First-principles data

DFT (r2SCAN) predicts that Sn₂CuBa₂F₁₄ (C2/c) has a mean atomic volume of 15.4 A^3/atom.
DFT (r2SCAN) predicts that FrZn2F6 (P-31m) has a size of the spin moment per zinc atom with spin-orbit interaction included of 0.16 μB and a net spin moment with SOC of 0.99 μB per formula unit.
DFT (r2SCAN) gives Ga₈Au (I4/mmm) a real dielectric function ε1(633 nm) of -52 and an imaginary part of the relative permittivity at 633 nm of 25.
DFT (r2SCAN) predicts that CoRu2Ir3 (P21/m) has a size of the spin moment per cobalt atom with spin-orbit interaction included of 1.69 μB.